Calculated properties

[r2SCAN meta-GGA] Ce₂PS (I4₁/amd, tetragonal): ΔEf = -2.11 eV per atom
[r2SCAN meta-GGA] N₇SrZr₅ (Cmcm, orthorhombic): ρλ product along the least favorable axis = 582 ×10⁻¹⁶ Ω m²
[r2SCAN+rVV10] BaInBi4 (F-43m): CIELAB lightness L* = 84, a* = -4, CIELAB yellow-blue coordinate b* = 4, CIELAB chroma C* = 5
[r2SCAN+U] NiO₂₄P₆Zr₄ (Pc, monoclinic): Ni magnetic moment = 1.69 μB